## cubic TaC, (001) slab, 8.9 Å film
DFT-PBEsol results
γ_surf: 1.88 J/m^2
expt.: TaC (phase not stated): mean surface energy = 1.29 J/m² (1373 K)

## BaCoSi2 [Pmmn], (100) slab, 5.8 Å film
DFT-HSE06 results
remark: doubtful: it includes the strain energy of another functional's geometry
γ_surf: 1.05 J/m^2

## PdNiAu6 [I4/mmm], (100) slab, 10.1 Å film
DFT (LDA) results
remark: doubtful: it includes the strain energy of another functional's geometry
γ_surf: 1.91 J/m^2

## ordered Cd0.4Zn0.6Se [I-4m2], (100) slab, 4.1 Å film
DFT-HSE06 results
γ_surf: 0.26 J/m^2

## Eu5Pd2 [C2/c], (001) slab, 3.8 Å film
DFT-PBEsol results
γ_surf: 0.77 J/m^2

## LaAu2In2 [I4/mmm], (100) surface, 6.5 Å film
DFT-PBEsol results
γ_surf: 0.99 J/m^2

## MgAu2Bi [P4/mmm], (110) slab, 9.7 Å film
DFT-r2SCAN results
γ_surf: 0.59 J/m^2

## PtZnIn [F-43m], (110) slab, 4.3 Å film
DFT-r2SCAN results
γ_surf: 0.96 J/m^2

## Ti3RuPd4 [P4/mmm], (110) slab, 6.7 Å film
DFT-HSE06 results
remark: doubtful: it includes the strain energy of another functional's geometry
γ_surf: 1.92 J/m^2

## Co2PtTe6 [P-31m], (10-10) slab, 11.6 Å film
DFT-r2SCAN results
γ_surf: 0.77 J/m^2

## CdTiTeO6 [P312], (11-20) slab, 10.3 Å film
DFT-PBEsol results
γ_surf: 1.12 J/m^2

## Sc4C2F [R-3m], (11-20) surface, 6.6 Å film
DFT-PBEsol results
γ_surf: 1.78 J/m^2

## PdPbF6 [R-3m], (11-20) slab, 11.0 Å film
PET-MAD-S 1.6 (machine-learned potential) results
γ_surf: 0.25 J/m^2

## LaAu2In [P63/mmc], (10-10) slab, 12.5 Å film
DFT-PBEsol results
γ_surf: 1.17 J/m^2

## MgZn2Se2Te [Cm], (010) slab, 4.2 Å film
MACE-MPA-0 (machine-learned potential) results
γ_surf: 0.24 J/m^2

## MoNi2Si2 [P4/mbm], (100) slab, 13.4 Å film
DFT-PBEsol results
γ_surf: 2.47 J/m^2